First-principles data

Q: What does LDA give for a nanosheet of InGaSe<sub>2</sub> in Pmma, No. 51 (1L) (remark: doubtful)?
A: The hole effective mass (harmonic mean over directions) is 4.002 m0.

Q: What does r²SCAN give for CaLa<sub>3</sub>Bi<sub>4</sub> in Pm-3m, No. 221?
A: The cell parameter a is 6.627 Å.

Task: estimate the r2SCAN+D3(BJ) result for a neutral vacancy on the selenium sublattice in W<sub>2</sub>S<sub>3</sub>Se in Imm2, No. 44 (24-atom simulation cell).
Answer: avg. 1NN radial relaxation around the defect (+ outward, − inward) -0.070 Å and max. displacement of host atoms 0.084 Å

Task: estimate the TASK result for BaPbZr<sub>2</sub>O<sub>6</sub> in Imm2, No. 44.
Answer: m<sub>e</sub>* 0.63 m0

Q: What does MACE-MPA-0+D3(BJ) (machine-learned potential) give for rhodium substituting for silicon (site 2 of 2) in silicon(IV) selenide in P2<sub>1</sub>/c, No. 14 (sublattice concentration 1/8)?
A: The substitution energy is 1.47 eV.

Task: estimate the PBEsol result for neutral antisite manganese on the nickel sublattice in double perovskite Bi<sub>2</sub>MnNiO<sub>6</sub> in P2<sub>1</sub>/c, No. 14 (40-atom simulation cell, with respect to the elemental phases).
Answer: E<sub>f</sub> -1.67 eV

Task: estimate the HSE06+D3(BJ) result for a neutral Te-on-S antisite (next to 3 Hf) in HfSnS2Te2 in P3m1 (24-atom cell, from the pure elements) (remark: doubtful: it includes the strain energy of another functional's geometry).
Answer: E<sub>f</sub> 1.22 eV

Task: estimate the HISS result for Co<sub>3</sub>Pt<sub>4</sub>Cu in P4/mmm, No. 123 (remark: doubtful: the cells may be in different spin or electronic states, so their differences needn't come from the stated change).
Answer: magnetic moment 1.00 μB per atom

Task: estimate the PBEsol+SOC result for UFe2Si2 in I4/mmm.
Answer: magnetic moment 0.02 μB per atom

Q: What does optPBE-vdW give for the TiNbMo<sub>5</sub> (010) surface in Fmm2, No. 42 (d<sub>slab</sub> = 11.2 Å) (remark: doubtful: it includes the strain energy of another functional's geometry)?
A: The specific surface energy is 2.59 J/m^2.

Q: What does SCAN+rVV10 give for the SnSi<sub>8</sub>C (11-20) surface in R3m, No. 160 (d<sub>slab</sub> = 7.5 Å)?
A: The density of states within about 0.2 eV of the Fermi energy is 0.225 states/eV per atom.

Task: estimate the r²SCAN result for the La<sub>5</sub>Ag<sub>4</sub>Cu (101) surface in P4/mmm, No. 123 (d<sub>slab</sub> = 7.2 Å).
Answer: E<sub>vac</sub> − E<sub>F</sub> 3.04 eV